First-principles data

hybrid DFT (HSE06) predicts that a Hf substitutional on Zr (Hf_Zr) in zirconium monosulfide (ZrS) [P4/nmm] (1 out of 16) has a substitution energy of 0.51 eV.